1. Sc2Ni5AlB2 (space group #127): r2SCAN meta-GGA nearest-neighbour bond length d(Ni–B) 2.09 Å, nearest-neighbour bond length d(Sc–B) 2.52 Å, nearest-neighbour bond length d(Ni–Al) 2.55 Å
2. Ba2AlGe2 (space group #72): r2SCAN meta-GGA nearest-neighbour bond length d(Al–Ge) 2.59 Å, nearest-neighbour bond length d(Ba–Al) 3.38 Å
3. Hf4CuC2S (space group #187): r2SCAN meta-GGA nearest-neighbour bond length d(Hf–C) 2.27 Å, nearest-neighbour bond length d(Hf–S) 2.64 Å, nearest-neighbour bond length d(Hf–Cu) 2.80 Å
4. Na2Si3P3 (space group C2/m): r2SCAN meta-GGA nearest-neighbour bond length d(Si–P) 2.24 Å, nearest-neighbour bond length d(Na–P) 2.98 Å
5. Nb6MoFe (space group I4/mmm): r2SCAN meta-GGA nearest-neighbour bond length d(Nb–Fe) 2.76 Å, nearest-neighbour bond length d(Nb–Mo) 2.76 Å, shortest Nb–Nb distance 2.83 Å
6. Hg2Tl2Te (space group R-3m): r²SCAN+rVV10 shortest Hg–Hg distance 3.08 Å, nearest-neighbour bond length d(Tl–Te) 3.28 Å
7. Y2Ni3GaGe4 (space group P-4m2): r2SCAN meta-GGA nearest-neighbour bond length d(Ni–Ge) 2.31 Å, nearest-neighbour bond length d(Ga–Ge) 2.50 Å, nearest-neighbour bond length d(Y–Ge) 3.06 Å
8. Sr4MnFe3O12 (space group Im-3m): r²SCAN+U nearest-neighbour bond length d(Fe–O) 1.92 Å, nearest-neighbour bond length d(Mn–O) 1.92 Å, nearest-neighbour bond length d(Sr–O) 2.72 Å
9. CaPd5Ge2 (space group #71): r2SCAN meta-GGA nearest-neighbour bond length d(Pd–Ge) 2.42 Å, nearest-neighbour bond length d(Ca–Ge) 3.19 Å
10. Ta4Ru5In (space group P4/mmm): r2SCAN meta-GGA nearest-neighbour bond length d(Ta–Ru) 2.68 Å, nearest-neighbour bond length d(Ru–In) 2.83 Å
11. SrPdZn2Ga (space group Imm2): r2SCAN meta-GGA nearest-neighbour bond length d(Pd–Ga) 2.52 Å, nearest-neighbour bond length d(Zn–Ga) 2.54 Å, shortest Zn–Zn distance 2.54 Å, nearest-neighbour bond length d(Sr–Pd) 3.35 Å
12. MgTeCl6 (space group #12): r²SCAN+rVV10 nearest-neighbour bond length d(Mg–Cl) 2.48 Å, nearest-neighbour bond length d(Te–Cl) 2.52 Å